Computed values

Task: estimate the BEEF-vdW result for Ni_Sb in rhombohedral Sb (1 in every 32 substituted).
Answer: density of states N(E) averaged over approximately EF ± 0.4 eV 0.337 states/eV per atom

Q: What does DFT-r2SCAN give for tetragonal CoSiGe in P4/nmm?
A: The density of states N(E) averaged over approximately EF ± 0.4 eV is 0.383 states/eV per atom.

Task: estimate the optB86b-vdW result for AuSb in Pnma.
Answer: density of states N(E) averaged over approximately EF ± 0.4 eV 0.386 states/eV per atom

Task: estimate the AM05 result for tetragonal Ni4FeMn5 in P4/m.
Answer: density of states N(E) averaged over approximately EF ± 0.4 eV 0.951 states/eV per atom, spin polarization ratio near the Fermi energy 0.67 % and maximum atom-resolved spin moment 3.440 Bohr magnetons

Task: estimate the GAM result for Sb_Ge (site 1 of 2) in tetragonal Co4HfGe6 in I-42m (1 in every 18 substituted).
Answer: density of states N(E) averaged over approximately EF ± 0.4 eV 0.550 states/eV per atom

Task: estimate the DFT-r2SCAN result for tetragonal Cu3AgSr2Sb4 in P-4m2.
Answer: density of states N(E) averaged over approximately EF ± 0.4 eV 0.305 states/eV per atom

Task: estimate the DFT-r2SCAN result for a neutral Se vacancy in TaMo3S6Se2 in P-6m2 (48-atom cell).
Answer: density of states N(E) averaged over approximately EF ± 0.4 eV 0.177 states/eV per atom

Q: What does DFT-HSE06 give for BaPt4In in F-43m (remark: doubtful)?
A: The density of states N(E) averaged over approximately EF ± 0.4 eV is 0.272 states/eV per atom.

Q: What does DFT-r2SCAN give for rhombohedral Sc2GeSe in R-3m?
A: The density of states N(E) averaged over approximately EF ± 0.4 eV is 0.201 states/eV per atom.

Task: estimate the DFT-PBEsol result for Ga substituting for In in Mg3RhIn3 in P63/mmc (1 in 12).
Answer: density of states N(E) averaged over approximately EF ± 0.4 eV 0.378 states/eV per atom

Task: estimate the DFT-HSE06 result for Bi_In (6-fold site) in trigonal In3Pt2 in P-3m1 (1 in every 18 substituted).
Answer: density of states N(E) averaged over approximately EF ± 0.4 eV 0.229 states/eV per atom

Q: What does DFT-r2SCAN give for Zn_Ga (site 2 of 3) in tetragonal Ga4PtRh3Sr2 in P-4m2 (1 in every 16 substituted)?
A: The density of states N(E) averaged over approximately EF ± 0.4 eV is 0.384 states/eV per atom.

Task: estimate the DFT-PBEsol result for SrMgIn3 in F222.
Answer: density of states N(E) averaged over approximately EF ± 0.4 eV 0.296 states/eV per atom, GH 26.51 GPa, aggregate Young's modulus Y (VRH) 65.62 GPa, Hill-averaged Poisson ratio 0.237, polycrystalline longitudinal sound velocity 3.720 km/s and transverse sound velocity vt of the polycrystalline aggregate 2.183 km/s

Task: estimate the DFT (LDA) result for neutral V_Se (site 7 of 8) in trigonal Ta2SnPtSe8 in P3m1 (cell size N_atoms = 36).
Answer: density of states N(E) averaged over approximately EF ± 0.4 eV 0.326 states/eV per atom

Q: What does r2SCAN+D3(BJ) give for tetragonal CuSr2O2Cl2 in I4/mmm?
A: The density of states N(E) averaged over approximately EF ± 0.4 eV is 0.124 states/eV per atom.

Q: What does mTASK give for Au_Ni in tetragonal NiRhP in P4/nmm (1 in every 8 substituted)?
A: The density of states N(E) averaged over approximately EF ± 0.4 eV is 0.214 states/eV per atom.

Q: What does DFT-r2SCAN give for neutral V_N in tetragonal In2Mg6N in P4/mmm (cell size N_atoms = 36)?
A: The density of states N(E) averaged over approximately EF ± 0.4 eV is 0.326 states/eV per atom.

Q: What does optB88-vdW give for BaPt4Ge12 in Im-3?
A: The density of states N(E) averaged over approximately EF ± 0.4 eV is 0.498 states/eV per atom.

Task: estimate the BEEF-vdW result for trigonal Cu2MgCaP2 in P-3m1.
Answer: density of states N(E) averaged over approximately EF ± 0.4 eV 0.086 states/eV per atom

Q: What does DFT-PBEsol give for cubic Rh3Ti5 in Im-3m?
A: The density of states N(E) averaged over approximately EF ± 0.4 eV is 1.050 states/eV per atom.

Task: estimate the HSEsol result for Cl_F (site 3 of 3) in monoclinic InPd2F8 in C2/m (1 in every 24 substituted).
Answer: density of states N(E) averaged over approximately EF ± 0.4 eV 0.117 states/eV per atom

Q: What does DFT-PBEsol give for neutral He_i in hexagonal InPd in P6/mmm (cell size N_atoms = 36)?
A: The density of states N(E) averaged over approximately EF ± 0.4 eV is 0.385 states/eV per atom.

Task: estimate the DFT-PBEsol result for a vanadium atom occupying a Ti lattice site (site 3 of 3) in rhombohedral Ti3Cr2CN4 in R3m (1 in every 12 substituted).
Answer: density of states N(E) averaged over approximately EF ± 0.4 eV 0.536 states/eV per atom, spin polarization ratio near the Fermi energy 24.18 %, net spin magnetisation per cell 15.04 Bohr magnetons and maximum atom-resolved spin moment 2.056 Bohr magnetons

Q: What does HISS give for Ge substituting for Al (13-fold site) in Rh2CuAl8 in C2/m (1 in 24)?
A: The density of states N(E) averaged over approximately EF ± 0.4 eV is 0.206 states/eV per atom.

Q: What does MS1 give for I_Te (6-fold site) in a sheet of Bi3Te4 (doped with 25% iodine) (remark: doubtful)?
A: The density of states N(E) averaged over approximately EF ± 0.4 eV is 0.555 states/eV per atom.

Q: What does DFT-HSE06 give for Sn_In (next to 4 In and 8 Ti) in orthorhombic In3Ti5 in Cmmm (1 in every 12 substituted)?
A: The density of states N(E) averaged over approximately EF ± 0.4 eV is 0.737 states/eV per atom.

Q: What does DFT-r2SCAN give for neutral V_Ag in tetragonal Cu2Ag in I4/mmm (cell size N_atoms = 27)?
A: The density of states N(E) averaged over approximately EF ± 0.4 eV is 0.262 states/eV per atom.

Task: estimate the HSEsol result for a neutral Y-on-Ga antisite in Y2Ir3Ga in R-3m (48-atom cell).
Answer: density of states N(E) averaged over approximately EF ± 0.4 eV 0.447 states/eV per atom

Q: What does r2SCAN+rVV10 give for Mo substituting for W (site 2 of 3) in NbW3Se4Te4 in P3m1 (1 in 9)?
A: The density of states N(E) averaged over approximately EF ± 0.4 eV is 0.244 states/eV per atom.

Task: estimate the r2SCAN+SOC result for a neutral V vacancy (site 3 of 5) in V14MoIr in P4/mmm (32-atom cell).
Answer: density of states N(E) averaged over approximately EF ± 0.4 eV 1.192 states/eV per atom

Q: What does TM give for BaLaAu2Zn2 in P-3m1?
A: The density of states N(E) averaged over approximately EF ± 0.4 eV is 0.773 states/eV per atom.

Q: What does DFT-PBEsol give for IrNi2CuAl4 in Pmm2?
A: The density of states N(E) averaged over approximately EF ± 0.4 eV is 0.334 states/eV per atom.